1. In-Zn-O in the amorphous phase (In:Zn at. ratio 1:2), O atom (bonded to 4 Zn; 3.98 Å from the defect) at interstitial H (charge -1; as H on metal; nearest metals Zn at 1.6 Å, In at 2.2 Å, Zn at 2.4 Å, Zn at 3.1 Å and In at 3.3 Å): HSE06 on r²SCAN geometries (remark: such values missed their lab check; a learned potential made the glass; usually not the lowest form at this charge; the sign means little, as η is near 1) nuclear quadrupole coupling constant C_Q of ¹⁷O 1.93 MHz
2. non-crystalline InGaZnO4, O atom (bonded to 2 In and 2 Ga; 2.86 Å from the defect) (the lower in coupling of 2 such) at an O vacancy with one H 3.5 Å away (charge -1; as H on metal; the missing O was bonded to 3 In and 1 Zn; the metals nearest to the vacant site are Zn at 1.5 Å, Zn at 1.7 Å, Zn at 1.8 Å, Zn at 2.4 Å and Zn at 3.2 Å): LAK on r²SCAN geometries (remark: such values missed their lab check; a learned potential made the glass; metals trap two of the electrons, and in HSE06 such forms are almost never as stable as charge +1; includes a lasting rearrangement of the glass) nuclear quadrupole coupling constant C_Q of ¹⁷O -2.94 MHz
3. amorphous oxide with a metal composition of In:Ga:Zn = 1:4:1, O atom (bonded to 1 In, 1 Ga and 1 Zn; 3.86 Å from the defect) at an O vacancy (charge +2; the missing O was bonded to 3 Ga; nearest metals Ga at 1.7 Å, Ga at 2.3 Å, Ga at 2.3 Å, Ga at 3.4 Å and Ga at 3.6 Å): HSE06 on r²SCAN geometries (remark: such values missed their lab check; a learned potential made the glass) nuclear quadrupole coupling constant C_Q of ¹⁷O 5.54 MHz
4. amorphous oxide with a metal composition of In:Ga:Zn = 1:2:1, O atom (bonded to 1 In and 2 Ga; 2.59 Å from the defect) at interstitial H (charge -1; as H on metal; nearest metals Ga at 1.6 Å, Ga at 1.8 Å, Ga at 2.8 Å, In at 3.0 Å and Ga at 3.2 Å): HSE06 on r²SCAN geometries (remark: such values missed their lab check; a learned potential made the glass; usually not the lowest form at this charge) nuclear quadrupole coupling constant C_Q of ¹⁷O 4.18 MHz
5. amorphous oxide with a metal composition of In:Ga:Zn = 2:1:1, O atom (bonded to 3 In and 1 Zn; 3.64 Å from the defect) at interstitial H (charge +1; as a hydroxyl; nearest metals In at 2.5 Å, In at 2.5 Å, Ga at 2.5 Å, Ga at 2.5 Å and In at 2.9 Å): LAK on r²SCAN geometries (remark: such values missed their lab check; a learned potential made the glass) nuclear quadrupole coupling constant C_Q of ¹⁷O -2.10 MHz
6. Ga-Zn-O in the amorphous phase (Ga:Zn at. ratio 5:1), O atom (bonded to 3 Ga; 2.65 Å from the defect) at an O vacancy holding one H (charge +1; as H on metal; the missing O was bonded to 3 Ga and 1 Zn; nearest metals Ga at 1.7 Å, Ga at 2.1 Å, Ga at 2.3 Å, Zn at 2.8 Å and Ga at 3.5 Å): HSE06 on r²SCAN geometries (remark: such values missed their lab check; a learned potential made the glass) nuclear quadrupole coupling constant C_Q of ¹⁷O 5.92 MHz
7. In-Ga-O in the amorphous phase (In:Ga at. ratio 2:1), O atom (bonded to 3 In and 1 Ga; 2.73 Å from the defect) at an O vacancy (charge 0; the missing O was bonded to 3 In; nearest metals In at 1.7 Å, In at 2.0 Å, In at 2.2 Å, In at 3.2 Å and In at 3.3 Å): LAK on r²SCAN geometries (remark: such values missed their lab check; a learned potential made the glass) nuclear quadrupole coupling constant C_Q of ¹⁷O 2.13 MHz
8. amorphous In-Ga-Zn oxide (In:Ga:Zn = 1:1:4), O atom (bonded to 2 In and 2 Zn; to 2 In and 1 Zn without the defect; 3.46 Å from the defect) at an O vacancy with one H 3.8 Å away (charge -1; as H on metal; the missing O was bonded to 1 In, 1 Ga and 2 Zn; the metals nearest to the vacant site are Zn at 1.6 Å, In at 1.6 Å, Zn at 2.1 Å, Zn at 2.4 Å and Ga at 2.9 Å): LAK on r²SCAN geometries (remark: such values missed their lab check; a learned potential made the glass; it may ionize in a larger cell; metals trap two of the electrons, and in HSE06 such forms are almost never as stable as charge +1; the sign means little, as η is near 1) nuclear quadrupole coupling constant C_Q of ¹⁷O 1.34 MHz
9. In-Zn-O in the amorphous phase (In:Zn at. ratio 2:1), O atom (bonded to 1 In and 2 Zn at 1.92 to 2.08 Å), defect-free, quenched sample 4: HSE06 on r²SCAN geometries (remark: such values missed their lab check; a learned potential made the glass) nuclear quadrupole coupling constant C_Q of ¹⁷O 4.39 MHz
10. In-Ga-O in the amorphous phase (In:Ga at. ratio 1:2), O atom (neighbours Ga at 1.85 Å (which has 4 O), Ga at 1.87 Å (4 O), In at 2.28 Å (6 O); 2.34 Å from the defect) at an O vacancy holding one H (charge +1; as H on metal; the missing O was bonded to 1 In and 2 Ga; nearest metals Ga at 1.9 Å, In at 2.3 Å, Ga at 2.5 Å, Ga at 2.8 Å and Ga at 3.5 Å): r2SCAN (remark: such values missed their lab check; a learned potential made the glass) nuclear quadrupole coupling constant C_Q of ¹⁷O 5.60 MHz, electric field gradient asymmetry parameter 0.74
11. amorphous In-Ga-Zn oxide (In:Ga:Zn = 1:1:2), O atom (bonded to 2 In and 1 Zn; 3.41 Å from the defect) at an O vacancy holding two H (charge +2; as one H on metal and a hydroxyl; the missing O was bonded to 2 In and 2 Zn; nearest metals Zn at 1.9 Å, In at 2.2 Å, In at 2.5 Å, Zn at 2.6 Å and Ga at 3.3 Å): r2SCAN (remark: such values missed their lab check; a learned potential made the glass) nuclear quadrupole coupling constant C_Q of ¹⁷O 4.15 MHz, electric field gradient asymmetry parameter 0.75
12. Ga-Zn-O in the amorphous phase (Ga:Zn at. ratio 2:1), O atom (bonded to 3 Ga at 1.80 to 2.07 Å), defect-free, quenched sample 5: HSE06 on r²SCAN geometries (remark: such values missed their lab check; a learned potential made the glass; the sign means little, as η is near 1) nuclear quadrupole coupling constant C_Q of ¹⁷O 6.00 MHz